* ZrBaF6 in No. 67: evGW0@r²SCAN calculated bandgap 11.12 eV